Calculated properties

Within r²SCAN, P on the Ni site at the (101) twin boundary in MnP-type NiSi (most stable site, solute coverage of 1 atom per 1.01 nm²) is found to have a r_min(P–Ni) measured from the solute of 2.20 angstrom, a r_min(P–Si) measured from the solute of 2.46 angstrom, a Bader charge on the P solute atom of -0.63 e and a Voronoi polyhedral volume of the P solute atom of 13.3 Å³. Ni-site P at the [1-10] symmetric tilt Σ3 (111) grain boundary in CsCl-type NiAl (most stable site, solute coverage of 1 atom per 0.57 nm²) was studied in r²SCAN, where its r_min(P–Ni) measured from the solute equals 2.13 angstrom, its r_min(P–Al) measured from the solute equals 2.50 angstrom, its Bader charge on the P solute atom equals -1.81 e and its Voronoi polyhedral volume of the P solute atom equals 13.0 Å³. the P_Ni substitutional defect at the NiAl(110)/Ru(0001) coincidence-lattice interface (lowest-energy site, 1 solute per 0.93 nm², 8:15 coincidence of surface cells, 30° rotation, Ru strained -0.2% and -2.2%) was studied in r²SCAN (remark: an idealized interface, with no sites tried inside the Ru), where its r_min(P–Ni) measured from the solute equals 2.23 angstrom, its r_min(P–Ru) measured from the solute equals 2.25 angstrom, its r_min(P–Al) measured from the solute equals 2.55 angstrom, its Bader charge on the P solute atom equals -1.00 e and its Voronoi polyhedral volume of the P solute atom equals 12.5 Å³.